Computed values

Compound	Space group	Case	Functional	Remark	Formation energy [eV]
VW₂Ta₅C₈	Cm	neutral carbon vacancy defect (next to 3 Ta and 3 W), 48-atom supercell, elemental reference states	HSE06	doubtful: it includes the strain energy of another functional's geometry	-0.3